DFT results

GaAl7As8 [Amm2], neutral As-on-Al antisite (site 1 of 4), 64-atom cell by HSE06 hybrid DFT (remark: doubtful) => calculated widest band gap in the vicinity of the Fermi level 0.937 eV
Cs2TeI6 [Fm-3m], neutral H interstitial, 36-atom cell by r²SCAN+D4 => calculated widest band gap in the vicinity of the Fermi level 0.798 eV, calculated E_gap (HOMO-LUMO) 0.000 eV; vs measured: undoped Cs2TeI6 (Fm-3m): optical gap = 1.59 eV (approximate, UV-visible diffuse reflectance)
SrPO3F [P2_1/c, No. 14] by TM => calculated widest band gap in the vicinity of the Fermi level 5.531 eV, calculated E_gap (HOMO-LUMO) 5.531 eV
AgVF6 [R-3, No. 148] by HSE06 hybrid DFT (remark: doubtful: it relaxed to a cell whose proportions differ from the given one's by over 8%) => calculated widest band gap in the vicinity of the Fermi level 2.831 eV, calculated E_gap (HOMO-LUMO) 2.831 eV
ZrP2O6F2, neutral P-site vacancy in a sheet, 33-atom cell by r²SCAN+D3(BJ)-ATM (remark: doubtful) => calculated widest band gap in the vicinity of the Fermi level 1.832 eV
InCrBF6 [P1, No. 1], substitutional O impurity at the F site (site 4 of 6), 8.33% O by HSE06 hybrid DFT => calculated widest band gap in the vicinity of the Fermi level 1.213 eV, calculated E_gap (HOMO-LUMO) 0.727 eV, total spin magnetic moment of the cell 7 μ_B, maximum site-projected spin moment 3.623 μ_B
In3Ga2Al2As7 [I-4m2, No. 119], substitutional Zn impurity at the Al site, 1 in 4 by HSE06 hybrid DFT => calculated widest band gap in the vicinity of the Fermi level 0.880 eV, calculated E_gap (HOMO-LUMO) 0.000 eV
BaPbSn2O6 [Pmm2], neutral Ba-on-Pb antisite, 40-atom cell by HSE06 hybrid DFT => calculated widest band gap in the vicinity of the Fermi level 2.731 eV, calculated E_gap (HOMO-LUMO) 2.731 eV
ZnBi2MnO6 [R3] by DD-PBE0 => calculated widest band gap in the vicinity of the Fermi level 2.040 eV, calculated E_gap (HOMO-LUMO) 2.040 eV, maximum site-projected spin moment 2.789 μ_B
Ca2Nb2O7 [Fd-3m] by RS-DDH => calculated widest band gap in the vicinity of the Fermi level 3.264 eV, calculated E_gap (HOMO-LUMO) 3.264 eV; vs measured: Ca2Nb2O7 (phase not stated): band gap = 4.3 eV (powder)
chalcopyrite CuAlSe2, substitutional S impurity at the Se site, 1 in 16 by optB88-vdW => calculated widest band gap in the vicinity of the Fermi level 1.364 eV, calculated E_gap (HOMO-LUMO) 1.364 eV; vs measured: undoped CuAlSe2 (I-42d): band gap = 2.7 eV
Sr3VSi2O8 [P-3m1], neutral Sr vacancy (6-fold site), 42-atom cell by r2SCAN meta-GGA => calculated widest band gap in the vicinity of the Fermi level 1.714 eV, calculated E_gap (HOMO-LUMO) 0.245 eV
AgNCO [R-3] by r2SCAN meta-GGA => calculated widest band gap in the vicinity of the Fermi level 3.318 eV, calculated E_gap (HOMO-LUMO) 3.318 eV
Pb6STe5 [P-1, No. 2] by SCAN+rVV10 => calculated widest band gap in the vicinity of the Fermi level 0.843 eV, calculated E_gap (HOMO-LUMO) 0.843 eV
Na2ThAs2 [P-3m1, No. 164], neutral As-site vacancy, 45-atom cell by r²SCAN0 => calculated widest band gap in the vicinity of the Fermi level 0.924 eV, total spin magnetic moment of the cell 1 μ_B, maximum site-projected spin moment 0.054 μ_B
bixbyite In2O3, substitutional Bi impurity at the In site (site 1 of 2), 1 in 16 by evGW@r²SCAN => calculated widest band gap in the vicinity of the Fermi level 2.569 eV, calculated E_gap (HOMO-LUMO) 2.569 eV; vs measured: undoped In2O3 (Ia-3): optical gap = 3.7 eV
CsHf2Br9 [P2/c, No. 13] by DFT (PBEsol) => calculated widest band gap in the vicinity of the Fermi level 2.989 eV, calculated E_gap (HOMO-LUMO) 2.989 eV
Ag3BrI2 [Cm, No. 8], neutral O interstitial defect, 30-atom cell by DD-r²SCANH => calculated widest band gap in the vicinity of the Fermi level 3.232 eV, calculated E_gap (HOMO-LUMO) 3.232 eV
Mg2AgInS4 [Cm], neutral Ag interstitial, 32-atom cell by HSE06 hybrid DFT => calculated widest band gap in the vicinity of the Fermi level 1.083 eV, calculated E_gap (HOMO-LUMO) 0.000 eV
InGa3Se3S [R3m, No. 160], neutral Ga-site vacancy (next to 1 Ga and 3 Se), 32-atom cell by HSE06+D3(BJ) => calculated widest band gap in the vicinity of the Fermi level 0.915 eV, calculated E_gap (HOMO-LUMO) 0.000 eV
AgSbS [Pnma], N substituting for S, 1 in 8 by HSE06 hybrid DFT => calculated widest band gap in the vicinity of the Fermi level 0.428 eV, calculated E_gap (HOMO-LUMO) 0.000 eV
Sn2GeSSe5 [P3m1, No. 156], substitutional Si impurity at the Sn site (site 1 of 2), 1 in 8 by HSE06+D3(BJ) => calculated widest band gap in the vicinity of the Fermi level 0.628 eV, calculated E_gap (HOMO-LUMO) 0.628 eV
Ba2NCl [R-3m, No. 166], substitutional I impurity at the Cl site, 1 in 7 by DD-PBE0 => calculated widest band gap in the vicinity of the Fermi level 2.417 eV, calculated E_gap (HOMO-LUMO) 2.417 eV
KNbP2O8 [C2/c, No. 15] by HSE12 => calculated widest band gap in the vicinity of the Fermi level 4.929 eV, calculated E_gap (HOMO-LUMO) 4.929 eV